First-principles data

Formula; System; Theory; Remark; Activation barrier relative to the adsorbed state [eV]; Transition-state energy relative to the separated reactants [eV]; Reverse activation energy from the adsorbed products [eV]
amorphous SiO2 surface with 4.1 OH nm⁻²; etch step (*O)3Si(OH) + HF(g) + H2O(g) → (*O)2SiF(OH) + *OH + H2O(g) (HF breaking the Si-O back bond, with H2O as the proton's relay), Si site with initial Si–O bond lengths of 1.60, 1.63, 1.64 and 1.64 Å, cell area 1.45 nm²; r²SCAN+rVV10; "this method missed its lab check on barriers; a higher saddle may lie on the way; one patch of a glass that a learned potential made; one site of one small amorphous model; the surface is metastable, as it has a lower form"; 1.05; -0.40; 0.33